Formula, Space group, Method, Result
rhombohedral PdSrF6, R-3, r²SCAN, effective mass of electrons 5.90 m_e
tetragonal CoFeCaC2, I-4m2, r²SCAN, shear modulus of elasticity 79.2 GPa; E 201 GPa; Poisson's ratio 0.27; density 5.17 g/cm^3; bulk modulus B 136 GPa; universal elastic anisotropy index 2.9
tetragonal Ir3CoLa2Ge4, P-4m2, r²SCAN, (ρλ)_max (worst transport axis) 56.8 ×10⁻¹⁶ Ω m²
LiSm2IrO6, P21/c, r²SCAN, bulk modulus K 132 GPa
tetragonal InY2CaN, P4/mmm, r²SCAN, (ρλ)_max (worst transport axis) 239 ×10⁻¹⁶ Ω m²
Ag2FeF6, C2/m, HSE, theoretical band gap in one spin channel 4.47 eV
Ba2Pt6InAs, R-3m, r²SCAN, imaginary part of the interband dielectric function at 0.5 eV 57; imaginary part of the interband dielectric function at 0.75 eV 32; imaginary part of the interband dielectric function at 1 eV 20; imaginary part of the interband dielectric function at 1.25 eV 17; imaginary part of the interband dielectric function at 1.5 eV 17; imaginary part of the interband dielectric function at 2 eV 16
gamma-dinickel orthosilicate, -, r2SCAN+U, zz component of the Ni electric-field-gradient tensor in its principal axis system 0.093 ×10²¹ V/m²; electric field gradient asymmetry η at the nickel nucleus 0.16; modulus of the nickel nuclear quadrupole coupling e²Qq/h 0.365 MHz; maximum nickel nuclear quadrupole resonance (NQR) frequency 0.183 MHz; zz component of the Si electric-field-gradient tensor in its principal axis system 0.02 ×10²¹ V/m²; electric field gradient asymmetry η at the silicon nucleus 0.00
tetragonal Ag2K3Cl7, I4/mmm, r2SCAN+rVV10, imaginary part of the interband dielectric function at 3 eV 0.40; imaginary part of the interband dielectric function at 5 eV 0.01
monoclinic yttrium disulfide, P21/c, r²SCAN, pressure derivative of the band gap -52.2 meV/GPa; theoretical band gap volume deformation potential 4.39 eV; theoretical volume deformation potential of the minimum direct band gap 3.32 eV; bulk modulus B 84.1 GPa
tetragonal AgCuPt, I4mm, r²SCAN, mean Bader effective charge QB of Pt -0.39 e; mean Bader effective charge QB of Cu 0.29 e; mean Bader effective charge QB of Ag 0.09 e
CeIrSi, P213, r²SCAN, electronic DOS at the Fermi energy 0.56 per eV per atom